Computed values

crystal & symmetry & case & functional & calculated E$_{gap}$ [eV] \\
\hline
VIr5 & Cmmm & (010) surface, 11.4 Å film & HISS & 0.00 \\
HfZr2TiC2N2 & C2/m & - & DFT (PBEsol) & 0.00 \\
monoclinic intermetallic Rh$_{4}$NiZn(010) surface & C2/m & 15.7 Å film & r2SCAN meta-GGA & 0.00 \\
Mg2Ir3Zn3 & Amm2 & (010) surface, 17.8 Å film & DFT (PBEsol) & 0.00 \\